Calculated properties

[a collision-limit estimate on r2SCAN-D4//PBE0-D3(BJ) with Lindemann falloff] gas-phase reaction Al(N(CH3)2)Cl2 → Al(N(CH3)2)Cl + Cl (remark: not checked against measurements): log10 of an upper bound on the rate constant in s⁻¹ (300 °C, in 100 Pa of N2) = -27.0